First-principles data

We ran r2SCAN ΔSCF on r2SCAN+rVV10 geometries on a surface Co atom (bonded to 9 Co, and to O of the adsorbate; 0.1 Å above the adsorbate-free surface's top heavy atom) beside intact adsorbed tricarbonyl(1,3-cyclohexadiene)ruthenium on clean (0001) surface of cobalt (coverage 1.19 × 10¹⁴ cm⁻²) (remark: its lab check passed, but had no case like this; about the mean of a spin-split line) and found that its cobalt 2p3/2 core-electron binding energy shift (ΔCEBE) from the same level in the substrate is -0.17 eV, its initial-state component of the Co 2p3/2 binding energy shift with respect to the substrate line is -0.17 eV and its final-state relaxation term in BE(Co 2p3/2) − BE(substrate Co 2p3/2) is 0.00 eV.